DFT results

Formula & Space group & Theory & Magnetic moment [μB per atom] \\
\hline
wurtzite-derived ZnSiN$_2$ & - & r2SCAN+rVV10 & 0.00 \\
monoclinic LaLu$_2$O$_3$F$_3$ & Cm, monoclinic & HSE06 hybrid DFT & 0.00 \\
monoclinic (HNO$_3$)$_2$(Cl$_2$) & P2$_1$/c, monoclinic & r2SCAN+D4 & 0.00 \\
rhombohedral NaAu$_3$Tl$_2$As$_2$ & R3m, rhombohedral & r2SCAN+rVV10 & 0.00 \\